Computed values

1T-HfSe2 [P-3m1], sheet, 3 layers by DFT (PBE) -> ionization energy 5.44 eV
trigonal Cd2HgS2Se (11-20) surface [#156], t_film = 8.5 Å by DFT (PBE) -> electron affinity 4.57 eV
orthorhombic W2C (001) surface [#60], t_film = 7.8 Å by DFT (PBE) (remark: doubtful: it includes the strain energy of another functional's geometry) -> surface energy 3.42 J/m²
Ni4GeSi3 [Pm], As substituting for Si (site 1 of 3), 1 in 12 by DFT (PBE) -> lattice constant a 5.229 Å, lattice constant b 3.421 Å, lattice constant c 5.691 Å, mean distance from the doped site to its 8 nearest neighbours 2.522 Å, change in volume per atom 1.050 %
Rh, (111)-oriented slab, film thickness ~11 Å by DFT (PBEsol) -> lattice constant a 2.680 Å, mean distance to the nearest neighbour 2.644 Å, height between the outermost atoms 8.623 Å
hexagonal TaPbS2 (11-20) surface [#194], t_film = 5.1 Å by DFT (PBEsol) (remark: doubtful: it includes the strain energy of another functional's geometry) -> surface energy 1.19 J/m²
trigonal CuAl5 [#164] by DFT (r2SCAN) -> density of states within about 0.4 eV of the Fermi level 0.347 states/eV per atom
lautite (CuAsS) [#62], (100)-oriented surface, t_film = 16.8 Å by PBE+D3 (remark: doubtful: it includes the strain energy of another functional's geometry) -> surface energy 0.74 J/m²